Calculated properties

Formula  Symmetry  Case  Functional  Result
tetragonal Tl₃Mn₂F₇  No. 139  -  r2SCAN  largest atomic moment 4.19 μB; magnetisation 0.00 T; lead of parallel spins over the best other order -36 meV per magnetic atom
monoclinic Ti₅Mo₃  No. 12  wavelength: 555, thickness: 200  r2SCAN  yellowness b* 2; chroma C* 2; share of sunlight that a flat surface absorbs 38 %; transmittance of daylight through a film 200 nm thick 0.00 %; width of the hyperbolic range of photon energy 0.00 eV; contrast of the reflectance between polarisations at 555 nm 2 points
CsTe4Se2  P1  -  perturbation theory (r²SCAN)  electronic permittivity, as AMSET was given it 10.3
cubic BiNiSe(201) surface  No. 198  -  r2SCAN  work function 4.50 eV